DFT results

[r2SCAN+rVV10] hydroxylated (010) face of beta-Ga2O3 bearing 5.8 terminal and 5.8 bridging OH groups per square nanometer, C atom (in C2H6GaO3; bonded to 3 H and O) of the adsorbed product of the step O-GaMe2* + O3 → O-GaMe(OOOMe)* (earlier: GaMe3 binds at O-H and loses Me as CH4), coverage 0.73 per nm² (remark: the product may have lower forms): bonded C–H distance = 1.09 angstrom, bonded C–O distance = 1.43 angstrom, vertical position with respect to the top non-H surface atom prior to adsorption = 2.0 angstrom
[r2SCAN+rVV10] bare CoSi2(111), ending in a Si-Co-Si trilayer, C atom (bonded to 3 H and C) of intact adsorbed HNEtMe, coverage 0.91 per nm²: bonded C–H distance = 1.09 angstrom, interatomic distance between bonded C atoms = 1.51 angstrom, vertical position with respect to the top non-H surface atom prior to adsorption = 3.7 angstrom
[r2SCAN+rVV10] bare Si0.5Ge0.5(100), with buckled dimers (p(2×2)), C atom (bonded to H, 2 C and Ru; one of 8 alike) of intact adsorbed RuCp2, coverage 0.82 per nm² (remark: one random arrangement of the alloy; partly dissociated, with a bond stretched by over 18%): bonded C–H distance = 1.08 angstrom, length of the shortest carbon–carbon bond = 1.42 angstrom, max. C-C bond distance = 1.43 angstrom, bonded C–Ru distance = 2.25 angstrom, vertical position with respect to the top non-H surface atom prior to adsorption = 2.6 angstrom
[r2SCAN+rVV10] β-Si3N4(0001):F,NH (6.0 and 6.0 nm⁻²), C atom (bonded to 2 H, C and Al; one of 3 alike) of intact adsorbed AlEt3, coverage 0.67 per nm² (remark: at best metastable, as a reacted form is lower): bonded C–H distance = 1.10 angstrom, interatomic distance between bonded C atoms = 1.54 angstrom, bonded C–Al distance = 1.97 angstrom, vertical position with respect to the top non-H surface atom prior to adsorption = 2.5 angstrom
[r2SCAN+rVV10] chlorinated rutile TiO2(110), with 2.6 terminal Cl and 2.6 bridging Cl per nm², C atom (bonded to 3 H and C) of intact adsorbed EtSH, coverage 0.87 per nm²: bonded C–H distance = 1.09 angstrom, interatomic distance between bonded C atoms = 1.52 angstrom, vertical position with respect to the top non-H surface atom prior to adsorption = 1.9 angstrom
[r2SCAN+rVV10] hydroxylated monoclinic HfO2 (001) facet with 7.6 μ-OH groups per nm², C atom (bonded to 3 H and C) of intact adsorbed acetic acid, coverage 0.95 per nm² (remark: at best metastable, as a reacted form is lower): bonded C–H distance = 1.09 angstrom, interatomic distance between bonded C atoms = 1.49 angstrom, vertical position with respect to the top non-H surface atom prior to adsorption = 3.1 angstrom
[r2SCAN+rVV10] clean, symmetrically dimerized (2×1) diamond(100) surface, C atom (bonded to H, N and C) of intact adsorbed pyridine, coverage 0.99 per nm²: bonded C–H distance = 1.09 angstrom, bonded C–N distance = 1.27 angstrom, interatomic distance between bonded C atoms = 1.50 angstrom, vertical position with respect to the top non-H surface atom prior to adsorption = 2.6 angstrom
[r2SCAN+rVV10] α-cristobalite SiO2(101) slab with single (Q3) silanols at a coverage of 4.9 nm⁻², C atom (in a molecule with no bond to the surface; bonded to 3 H and C; one of 3 alike) of intact adsorbed tBuOH, coverage 0.61 per nm²: bonded C–H distance = 1.09 angstrom, interatomic distance between bonded C atoms = 1.52 angstrom, vertical position with respect to the top non-H surface atom prior to adsorption = 3.0 angstrom